Simulation summary

Compound  Symmetry  System  Theory  Work function [eV]
ZnAu5Ca  I-4m2  (110)-oriented surface, CaAu2-terminated, with Au beneath  r²SCAN  3.98
LaIr2B2C  I4/mmm  (001) surface, ending in LaC over B  r²SCAN  2.74
Y3Ge5  Fdd2  (101)-oriented surface, terminated by a half-occupied layer of Ge, with Ge and Ge beneath  r²SCAN  3.90
PrSn2  Cmmm  (010) surface, ending in Sn over Pr  r²SCAN  3.46